gaseous CrCp(CO)(NO), name: carbonyl(cyclopentadienyl)(nitrosyl)chromium
functional: binary-encounter-Bethe (BEB) theory on Hartree-Fock orbitals with an ωB97M-V threshold
remark: not checked against measurements; its ionization threshold is unsure; spin-contaminated
total electron ionization cross section at 8 eV: 0.0504 Å²
total electron ionization cross section at 10 eV: 0.479 Å²
total electron ionization cross section at 12 eV: 1.33 Å²
total electron ionization cross section at 15 eV: 2.67 Å²
total electron ionization cross section at 20 eV: 5.77 Å²
total electron ionization cross section at 30 eV: 11.4 Å²

Fe monomer at an A step (square microfacet) on Ru(0001)
functional: transition-state theory on PBEsol
remark: the same calculation in r2SCAN+rVV10 missed its lab check on barriers
terrace diffusion hop rate per path at 25 °C: 2.7e+07 s⁻¹
terrace diffusion hop rate per path at 100 °C: 2.8e+08 s⁻¹
terrace diffusion hop rate per path at 250 °C: 4e+09 s⁻¹
terrace diffusion hop rate per path at 400 °C: 1.8e+10 s⁻¹

homogeneous gas-phase protolytic reaction between InH(CH3)2 and H2 producing InH2(CH3) and CH4
functional: ωB97M-V//ωB97X-D3(BJ)
remark: this method missed its lab check on activation energies
enthalpy of activation at 298 K (singlet pathway, from separated reactants): 143.4 kJ/mol

bare monoclinic HfO2(-111), surface Hf atom (bonded to 6 O, and to N of the adsorbate; 0.9 Å below the adsorbate-free surface's top heavy atom; one of 3 alike) beside the adsorbed product of the step Zr(NMe2)4 → Zr(NMe2)3* + NMe2*, coverage 0.76 per nm²
functional: PBEsol ΔSCF on r2SCAN+rVV10 geometries
remark: its lab check passed, but had no case like this; the product may have lower forms; less sure for a transition metal in a compound
ΔBE(Hf 4f7/2) vs. the substrate peak: -0.04 eV

Ti (titanium) [P6_3/mmc, no. 194], gold on a titanium site at an I2-type (0001) stacking fault
functional: RPBE on r2SCAN geometries
remark: not checked against measurements
segregation energy at the site closest to the fault plane (negative = bound): -0.268 eV

pristine Rh(111), C atom (bonded to H and 2 C, and to Rh of the surface; one of 4 alike) of intact adsorbed HfCp(NMe2)3, adsorbed at a surface density of 1.01 × 10¹⁴ per cm²
functional: r2SCAN on r2SCAN+rVV10 geometries
remark: partly dissociated, with a bond stretched by over 18%
ground-state Bader charge of C: -0.05 e
final-state partial charge on C from Bader analysis, including the charge of the core hole: -1.11 e
number of electrons gained by the adsorbate on core-hole formation from Bader analysis, which overestimates the charge transfer: 0.92
peak-to-peak variation of the initial-state carbon 1s shift among like atoms: 0.32 eV

amorphous Ga-Zn-O with Ga:Zn = 2:1, O atom (bonded to 3 Ga; 2.51 Å from the defect) at interstitial H (charge -1; as a hydroxyl; nearest metals Ga at 2.5 Å, Ga at 2.7 Å, Ga at 3.1 Å, Ga at 3.3 Å and Ga at 3.3 Å)
functional: HSE06 on r2SCAN geometries
remark: such values missed their lab check; a learned potential made the glass; metals trap two of the electrons; includes a lasting rearrangement of the glass
¹⁷O quadrupole coupling C_Q (eQV_zz/h): 4.92 MHz

diffusion of the N self-interstitial along the (10-13) twin boundary in WC-type TaN
functional: RPBE
remark: not checked against measurements
segregation energy relative to the same defect in bulk TaN (negative = favourable): -4.09 eV

amorphous Ga-Zn oxide (Ga:Zn = 1:5), H atom (of a hydroxyl; nearest O at 0.970 and 2.11 Å; its O has Zn at 2.06 Å (which has 5 O), Zn at 2.07 Å (4 O), Zn at 2.10 Å (3 O)) at interstitial H (charge -1; as a hydroxyl; nearest metals Zn at 2.3 Å, Zn at 2.3 Å, Zn at 2.4 Å, Zn at 2.4 Å and Zn at 2.5 Å)
functional: LAK on r2SCAN geometries
remark: such values missed their lab check, which had only other elements; a learned potential made the glass; it may ionize in a larger cell; metals trap two of the electrons, and in HSE06 such forms are almost never as stable as charge +1; includes a lasting rearrangement of the glass
NQCC C_Q for ²H: 0.272 MHz
quadrupole asymmetry parameter η: 0.01

wurtzite gallium mononitride, defect pair of magnesium incorporated on the gallium sublattice and phosphorus incorporated on the nitrogen sublattice (Mg_Ga–P_N), global-minimum configuration found for each charge state
functional: HSE
remark: the pair may not be bound; not checked against measurements
ε(0/-1) − E_VBM at ΔV/V = -1.5% (hydrostatic): 1.096 eV
ε(0/-1) − E_VBM at ΔV/V = +1.5% (hydrostatic): 1.074 eV
CTL (0/-1) referenced to the valence band edge, -2% in-plane biaxial strain on (001): 0.864 eV
CTL (0/-1) referenced to the valence band edge, +2% in-plane biaxial strain on (001): 1.126 eV
defect level E(0/-1) − Ev, uniaxially stressed along [100] to -1% strain: 1.013 eV
defect level E(0/-1) − Ev, uniaxially stressed along [100] to +1% strain: 1.082 eV

gaseous TeCl(NEt2), name: chloro(diethylamido)tellurium
functional: ωB97M-V//ωB97X-D3(BJ)
remark: not checked against measurements; spin-contaminated
anion vertical detachment energy: 2.96 eV

(0001)-oriented β-Si3N4 with 6.0 OH and 6.0 NH surface species per nm², band of the umbrella of CH3 bonded to N (mixed with the antisymmetric deformation of CH3 bonded to N; 6 modes per cell) at the reacting site after the step O-H* + Hf(NMe2)4 → O-Hf(NMe2)3* + HNMe2, 1.5 nm² surface cell
functional: r2SCAN+rVV10
remark: not checked against measurements; the product may have lower forms
IR intensity per cell with the field normal to the surface: 2.7 km/mol

Ga vacancy near the Al2SiO5/GaN(0001) interface, GaN (000-1) N-face against Al2SiO5, interface 2, 4.1 Å into GaN, site bonded to 4 N
functional: TASK
remark: one site in one model; shallow levels aren't counted; a nearby site is lower; a lower state of another sort isn't counted; the defect moves or rebonds away from this site; includes a wider rearrangement of the stack
most stable defect charge state with the Fermi energy at the valence-band maximum of GaN: 4 e
thermodynamically stable charge state at EF = E_CBM in GaN: -3 e

amorphous InGaZnO4 bearing 6.9 OH groups per square nanometer, F atom (in F4Mo; bonded to Mo; accepting an H bond from O; one of 2 alike) of the adsorbed product of the step O-H* + O-MoF5* → (O)2MoF4* + HF (earlier: MoF6 binds at O-H and loses F as HF), adsorbed at a surface density of 0.86 × 10¹⁴ per cm²
functional: PBEsol ΔSCF on r2SCAN+rVV10 geometries
remark: not checked against measurements; one small patch, and a learned potential made the glass; the surface is metastable, as it has a lower form; the product may have lower forms; less sure, as electrons probably drifted into a level that the hole pulls down
F 1s BE shift (reference: F attached to Mo in MoF6 vapor): -3.85 eV

solid Sc(C12H22NO2)3 (C12H22NO2 has SMILES CCC(C=C([O-])C(C)(C)C)=NCCOC), molecular crystal, sp. gr. P21/c, Z(primitive) = 4, assumed isotypic with the Er analogue
functional: rev-vdW-DF2
remark: this method missed its lab check on differences between like compounds; this functional's sublimation energies depend on the pseudopotentials
static sublimation energy without vibrational contributions: 187.1 kJ/mol
estimated sublimation enthalpy ΔH_sub at 298 K (static ΔE_sub − 2RT): 182.1 kJ/mol
negative of the intermolecular contribution to the lattice energy (−U_inter): 204.1 kJ/mol
ΔE_relax (isolated molecule, crystal geometry → optimized geometry): -17.1 kJ/mol

atomic nitrogen adsorbed on iridium (111) with chlorine preadsorbed at 7.8 atoms/nm², supercell area of 1.03 nm²
functional: rev-vdW-DF2
remark: this method missed its lab check on clean surfaces; the layer rearranges into a higher form than its reference, and a lower one may exist; the search may have missed a lower arrangement of the layer
E_form using NH3 gas and H2 gas as references: 1.51 eV
adsorption energy relative to that on the clean surface (positive = destabilized): 1.01 eV